monoclinic Ni2Hf2Si3 (P2_1/m, monoclinic), Ge_Si (3-fold site), 1 in 12 / DFT-r2SCAN / substitution energy E_sub 0.5 eV
omega-WB2, Ag_W, 1 in 16 / PET-OMAD-S (machine-learned potential) / substitution energy E_sub 3.4 eV
4H-SnS2, Li_Sn, 1 in 8 / vdW-DF / substitution energy E_sub 1.7 eV
orthorhombic ZnSiN2, Ta_Zn, 1 in 8 / r2SCAN+D3(BJ) / substitution energy E_sub 3.9 eV
rhombohedral Al5Mo (R-3c, rhombohedral), Cd_Mo, 1 in 8 / rev-vdW-DF2 (remark: doubtful: it includes the strain energy of another functional's geometry) / substitution energy E_sub 3.3 eV
ZnAlNO (Pca21), C substituting for N, 1 in 8 / DFT-PBEsol / substitution energy E_sub 4.7 eV
MgY3O (R-3m), Ca substituting for Mg, 1 in 7 / DFT (LDA) (remark: doubtful: it includes the strain energy of another functional's geometry) / substitution energy E_sub 1.7 eV
α′-InAg3 (Pm-3m, cubic), Pd_In, 1 in 8 / DFT-PBEsol (remark: doubtful) / substitution energy E_sub -0.1 eV
cubic ZnTe (F-43m, cubic), Ru_Zn, 1 in 16 / r2SCAN+rVV10 (remark: doubtful: it includes the strain energy of another functional's geometry) / substitution energy E_sub 3.0 eV
orthorhombic BaNCOI (Pnma, orthorhombic), P_C, 1 in 8 / DFT-PBEsol / substitution energy E_sub 1.1 eV
cubic TlAgFr2I6 (Fm-3m, cubic), Cd_Tl, 1 in 4 / PET-MAD-S 1.6 (machine-learned potential) / substitution energy E_sub -0.5 eV
monoclinic Al3In3P5Sb (Pm, monoclinic), Mg_In (next to 3 P and 1 Sb), 1 in 6 / DFT-r2SCAN / substitution energy E_sub -0.2 eV
monoclinic Ta3Si5C8 (Pm, monoclinic), In_Si (site 3 of 5), 1 in 10 / BEEF-vdW (remark: doubtful: it includes the strain energy of another functional's geometry) / substitution energy E_sub 1.4 eV
hexagonal AgCo3 (P-6m2, hexagonal), Zn_Ag, 1 in 9 / PET-OMat-S (machine-learned potential) / substitution energy E_sub -1.0 eV
trigonal Co8Nb2TaTi (P3m1, trigonal), Pt_Co (site 4 of 4), 1 in 24 / r2SCAN+rVV10 (remark: doubtful: it includes the strain energy of another functional's geometry) / substitution energy E_sub -0.7 eV
FeGe2 (I4/mcm), Rh substituting for Ge, 1 in 16 / DFT-HSE06 (remark: doubtful: it includes the strain energy of another functional's geometry) / substitution energy E_sub -0.3 eV
triclinic In7As2Sb5 (P1, triclinic), Sn_In (site 1 of 7), 1 in 14 / DFT (LDA) (remark: doubtful: it includes the strain energy of another functional's geometry) / substitution energy E_sub 0.5 eV
TiZrSe2Te2, P_Te (site 4 of 4) in a sheet, 1 in 12 / PET-OMAD-S (machine-learned potential) / substitution energy E_sub 0.9 eV
orthorhombic SiSe2, Ir_Si, 1 in 12 / DFT-PBEsol (remark: doubtful: it includes the strain energy of another functional's geometry) / substitution energy E_sub 2.6 eV
delta-AuSn (P63/mmc), Pd substituting for Au, 1 in 16 / r2SCAN+D3(BJ)-ATM / substitution energy E_sub -0.8 eV
NbS (P-3m1), Mo substituting for Nb, 1 in 18 / DFT-PBEsol / substitution energy E_sub 1.2 eV
L10 AuCu (P4/mmm), Sb substituting for Au, 1 in 16 / DFT-PBEsol / substitution energy E_sub 0.5 eV
W2N3, S substituting for N (3-fold site) in a sheet, 1 in 21 / DFT-r2SCAN / substitution energy E_sub -1.8 eV
hexagonal AlCu2Hf (P6_3/mmc, hexagonal), Ge_Al, 1 in 8 / PET-MAD-S 1.6 (machine-learned potential) / substitution energy E_sub 0.2 eV
A15 Mo3Ge (Pm-3n, cubic), Pd_Ge, 1 in 8 / MS-PBEl (remark: doubtful: it includes the strain energy of another functional's geometry) / substitution energy E_sub 0.7 eV
VInO4-V, Mn_In, 1 in 4 / DFT-PBEsol (remark: doubtful: two programs disagree under PBEsol) / substitution energy E_sub 0.3 eV
tetragonal Al5Cu (P4/mmm, tetragonal), Zn_Al (site 1 of 3), 1 in 20 / SCAN+rVV10 (remark: doubtful: it includes the strain energy of another functional's geometry) / substitution energy E_sub -0.1 eV
FePt2Ni (P4/mmm), W substituting for Ni, 1 in 8 / DFT-PBEsol / substitution energy E_sub -0.1 eV
tetragonal CuAg2SiS4 (I-4, tetragonal), In_Si, 1 in 4 / DFT-r2SCAN / substitution energy E_sub 1.2 eV
hexagonal Pb3Zr5O (P6_3/mcm, hexagonal), Cl_O, 1 in 4 / DFT (LDA) (remark: doubtful: it includes the strain energy of another functional's geometry) / substitution energy E_sub 2.9 eV
B2 GaCo (Pm-3m, cubic), Rh_Ga, 1 in 16 / PET-MAD-S 1.6 (machine-learned potential) / substitution energy E_sub 1.3 eV
trigonal Sn3Si11C2 (P3m1, trigonal), Mg_Sn (site 1 of 3), 1 in 9 / DFT-r2SCAN / substitution energy E_sub 0.2 eV